Simulation summary

r²SCAN with spin–orbit coupling gives positive charge carriers (holes) in olivine-type CaGaO$_4$Y [Pnma] a thermoelectric power at 900 K and a carrier density of 1e+18 cm⁻³ of 827 uV/K, a thermoelectric power at 900 K and a carrier density of 1e+19 cm⁻³ of 628 uV/K, a thermoelectric power at 900 K and a carrier density of 1e+20 cm⁻³ of 430 uV/K and a thermoelectric power at 900 K and a carrier density of 1e+21 cm⁻³ of 232 uV/K. HSE06 with spin–orbit coupling gives positive charge carriers (holes) in As$_2$BaO$_{11}$Ta$_2$ [R$\bar{3}$m] a thermoelectric power at 900 K and a carrier density of 1e+18 cm⁻³ of 833 uV/K, a thermoelectric power at 900 K and a carrier density of 1e+19 cm⁻³ of 635 uV/K, a thermoelectric power at 900 K and a carrier density of 1e+20 cm⁻³ of 436 uV/K and a thermoelectric power at 900 K and a carrier density of 1e+21 cm⁻³ of 239 uV/K. HSE06 with spin–orbit coupling predicts that electrons in the conduction band of corundum (Al$_2$O$_3$) has a thermoelectric power at 900 K and a carrier density of 1e+18 cm⁻³ of -514 uV/K, a thermoelectric power at 900 K and a carrier density of 1e+19 cm⁻³ of -318 uV/K and a thermoelectric power at 900 K and a carrier density of 1e+20 cm⁻³ of -140 uV/K. HSE06 with spin–orbit coupling predicts that electrons in the conduction band of beta-NaFeO2-type MgN$_2$Sn has a thermoelectric power at 900 K and a carrier density of 1e+18 cm⁻³ of -434 uV/K, a thermoelectric power at 900 K and a carrier density of 1e+19 cm⁻³ of -242 uV/K and a thermoelectric power at 900 K and a carrier density of 1e+20 cm⁻³ of -90 uV/K. HSE06 with spin–orbit coupling predicts that holes in Mg3Nb2O8 [C2/m] has a thermoelectric power at 900 K and a carrier density of 1e+18 cm⁻³ of 820 uV/K, a thermoelectric power at 900 K and a carrier density of 1e+19 cm⁻³ of 622 uV/K, a thermoelectric power at 900 K and a carrier density of 1e+20 cm⁻³ of 423 uV/K and a thermoelectric power at 900 K and a carrier density of 1e+21 cm⁻³ of 221 uV/K. r²SCAN with spin–orbit coupling predicts that electrons in Sr3CaHf4O12 [Pm] has a thermoelectric power at 900 K and a carrier density of 1e+18 cm⁻³ of -672 uV/K, a thermoelectric power at 900 K and a carrier density of 1e+19 cm⁻³ of -475 uV/K, a thermoelectric power at 900 K and a carrier density of 1e+20 cm⁻³ of -285 uV/K and a thermoelectric power at 900 K and a carrier density of 1e+21 cm⁻³ of -133 uV/K. HSE06 with spin–orbit coupling gives electrons in the conduction band of O$_5$Ta$_2$ [Cm] a thermoelectric power at 900 K and a carrier density of 1e+18 cm⁻³ of -764 uV/K, a thermoelectric power at 900 K and a carrier density of 1e+19 cm⁻³ of -566 uV/K, a thermoelectric power at 900 K and a carrier density of 1e+20 cm⁻³ of -367 uV/K and a thermoelectric power at 900 K and a carrier density of 1e+21 cm⁻³ of -169 uV/K. r²SCAN with spin–orbit coupling predicts that positive charge carriers (holes) in GaO$_6$Y$_3$ [Cmc2$_1$] has a thermoelectric power at 900 K and a carrier density of 1e+18 cm⁻³ of 772 uV/K, a thermoelectric power at 900 K and a carrier density of 1e+19 cm⁻³ of 574 uV/K, a thermoelectric power at 900 K and a carrier density of 1e+20 cm⁻³ of 376 uV/K and a thermoelectric power at 900 K and a carrier density of 1e+21 cm⁻³ of 184 uV/K. HSE06 with spin–orbit coupling predicts that electrons in Hg3BeSe4 [I-42m] has a thermoelectric power at 900 K and a carrier density of 1e+18 cm⁻³ of -313 uV/K and a thermoelectric power at 900 K and a carrier density of 1e+19 cm⁻³ of -149 uV/K. HSE06 with spin–orbit coupling gives electrons in the conduction band of N$_2$Pt [Pa$\bar{3}$] a thermoelectric power at 900 K and a carrier density of 1e+18 cm⁻³ of -861 uV/K, a thermoelectric power at 900 K and a carrier density of 1e+19 cm⁻³ of -663 uV/K, a thermoelectric power at 900 K and a carrier density of 1e+20 cm⁻³ of -466 uV/K and a thermoelectric power at 900 K and a carrier density of 1e+21 cm⁻³ of -275 uV/K. HSE06 hybrid DFT gives electrons in the conduction band of AgSiTm [P$\bar{6}$2m] a thermoelectric power at 900 K and a carrier density of 1e+18 cm⁻³ of -12 uV/K, a thermoelectric power at 900 K and a carrier density of 1e+19 cm⁻³ of -13 uV/K, a thermoelectric power at 900 K and a carrier density of 1e+20 cm⁻³ of -18 uV/K and a thermoelectric power at 900 K and a carrier density of 1e+21 cm⁻³ of -39 uV/K. r²SCAN with spin–orbit coupling predicts that electrons in the conduction band of BiMgO$_3$ [R3] (remark: The undoped crystal's own electrons and holes change the coefficient by 10 μV/K or more up to 10¹⁸ per cm³ at 900 K, and the second set's often at heavier doping and lower temperature too. Those values hang on the gap, and on giving electrons and holes the same relaxation time. r2SCAN usually makes a gap too narrow. HSE06 gives these bands a gap of 1.97 eV) has a thermoelectric power at 900 K and a carrier density of 1e+18 cm⁻³ of -654 uV/K, a thermoelectric power at 900 K and a carrier density of 1e+19 cm⁻³ of -492 uV/K, a thermoelectric power at 900 K and a carrier density of 1e+20 cm⁻³ of -298 uV/K and a thermoelectric power at 900 K and a carrier density of 1e+21 cm⁻³ of -124 uV/K. r²SCAN with spin–orbit coupling gives electrons in the conduction band of MoS$_4$Se$_4$W$_3$ [P$\bar{6}$m2] (remark: The undoped crystal's own electrons and holes change the coefficient by 10 μV/K or more up to 10¹⁹ per cm³ at 900 K, and the second set's often at heavier doping and lower temperature too. Those values hang on the gap, and on giving electrons and holes the same relaxation time. r2SCAN usually makes a gap too narrow. HSE06 gives these bands a gap of 0.96 eV) a thermoelectric power at 900 K and a carrier density of 1e+18 cm⁻³ of -332 uV/K, a thermoelectric power at 900 K and a carrier density of 1e+19 cm⁻³ of -430 uV/K, a thermoelectric power at 900 K and a carrier density of 1e+20 cm⁻³ of -249 uV/K and a thermoelectric power at 900 K and a carrier density of 1e+21 cm⁻³ of -107 uV/K. HSE06 with spin–orbit coupling predicts that positive charge carriers (holes) in Ba$_2$S$_6$TiZr [R$\bar{3}$m] has a thermoelectric power at 900 K and a carrier density of 1e+18 cm⁻³ of 34 uV/K, a thermoelectric power at 900 K and a carrier density of 1e+19 cm⁻³ of 465 uV/K, a thermoelectric power at 900 K and a carrier density of 1e+20 cm⁻³ of 313 uV/K and a thermoelectric power at 900 K and a carrier density of 1e+21 cm⁻³ of 150 uV/K. r²SCAN with spin–orbit coupling gives electrons in the conduction band of AlPSZn [R3m] a thermoelectric power at 900 K and a carrier density of 1e+18 cm⁻³ of -635 uV/K, a thermoelectric power at 900 K and a carrier density of 1e+19 cm⁻³ of -437 uV/K, a thermoelectric power at 900 K and a carrier density of 1e+20 cm⁻³ of -246 uV/K and a thermoelectric power at 900 K and a carrier density of 1e+21 cm⁻³ of -96 uV/K. HSE06 with spin–orbit coupling gives positive charge carriers (holes) in CdCN$_3$H$_6$I$_3$ [Cc] a thermoelectric power at 900 K and a carrier density of 1e+18 cm⁻³ of 723 uV/K, a thermoelectric power at 900 K and a carrier density of 1e+19 cm⁻³ of 524 uV/K, a thermoelectric power at 900 K and a carrier density of 1e+20 cm⁻³ of 327 uV/K and a thermoelectric power at 900 K and a carrier density of 1e+21 cm⁻³ of 131 uV/K. HSE06 with spin–orbit coupling gives electrons in the conduction band of Sn$_3$SrTe$_4$ [P4/mmm] a thermoelectric power at 900 K and a carrier density of 1e+18 cm⁻³ of 22 uV/K, a thermoelectric power at 900 K and a carrier density of 1e+19 cm⁻³ of -248 uV/K, a thermoelectric power at 900 K and a carrier density of 1e+20 cm⁻³ of -201 uV/K and a thermoelectric power at 900 K and a carrier density of 1e+21 cm⁻³ of -124 uV/K. r²SCAN with spin–orbit coupling gives electrons in La2Si3O9 [P63/m] a thermoelectric power at 900 K and a carrier density of 1e+18 cm⁻³ of -763 uV/K, a thermoelectric power at 900 K and a carrier density of 1e+19 cm⁻³ of -564 uV/K, a thermoelectric power at 900 K and a carrier density of 1e+20 cm⁻³ of -366 uV/K and a thermoelectric power at 900 K and a carrier density of 1e+21 cm⁻³ of -165 uV/K. HSE06 with spin–orbit coupling gives electrons in the conduction band of BaTe$_2$ [Pnma] a thermoelectric power at 900 K and a carrier density of 1e+18 cm⁻³ of -239 uV/K, a thermoelectric power at 900 K and a carrier density of 1e+19 cm⁻³ of -409 uV/K, a thermoelectric power at 900 K and a carrier density of 1e+20 cm⁻³ of -244 uV/K and a thermoelectric power at 900 K and a carrier density of 1e+21 cm⁻³ of -74 uV/K. r²SCAN with spin–orbit coupling predicts that positive charge carriers (holes) in CaO$_4$Zn$_3$ [Amm2] has a thermoelectric power at 900 K and a carrier density of 1e+18 cm⁻³ of 838 uV/K, a thermoelectric power at 900 K and a carrier density of 1e+19 cm⁻³ of 640 uV/K, a thermoelectric power at 900 K and a carrier density of 1e+20 cm⁻³ of 442 uV/K and a thermoelectric power at 900 K and a carrier density of 1e+21 cm⁻³ of 249 uV/K. HSE06 with spin–orbit coupling gives electrons in the conduction band of Ag$_2$GeHgS$_4$ [Pc] a thermoelectric power at 900 K and a carrier density of 1e+18 cm⁻³ of -415 uV/K, a thermoelectric power at 900 K and a carrier density of 1e+19 cm⁻³ of -225 uV/K and a thermoelectric power at 900 K and a carrier density of 1e+20 cm⁻³ of -82 uV/K. r²SCAN with spin–orbit coupling gives positive charge carriers (holes) in tetragonal CaCl$_2$ a thermoelectric power at 900 K and a carrier density of 1e+18 cm⁻³ of 765 uV/K, a thermoelectric power at 900 K and a carrier density of 1e+19 cm⁻³ of 567 uV/K, a thermoelectric power at 900 K and a carrier density of 1e+20 cm⁻³ of 371 uV/K and a thermoelectric power at 900 K and a carrier density of 1e+21 cm⁻³ of 194 uV/K. r²SCAN with spin–orbit coupling predicts that electrons in the conduction band of Ba$_2$OP$_2$Zn$_2$ [C2/m] has a thermoelectric power at 900 K and a carrier density of 1e+18 cm⁻³ of -528 uV/K, a thermoelectric power at 900 K and a carrier density of 1e+19 cm⁻³ of -334 uV/K and a thermoelectric power at 900 K and a carrier density of 1e+20 cm⁻³ of -155 uV/K. r²SCAN with spin–orbit coupling gives positive charge carriers (holes) in BeCdS$_2$ [Pmc2$_1$] a thermoelectric power at 900 K and a carrier density of 1e+18 cm⁻³ of 670 uV/K, a thermoelectric power at 900 K and a carrier density of 1e+19 cm⁻³ of 472 uV/K, a thermoelectric power at 900 K and a carrier density of 1e+20 cm⁻³ of 280 uV/K and a thermoelectric power at 900 K and a carrier density of 1e+21 cm⁻³ of 130 uV/K.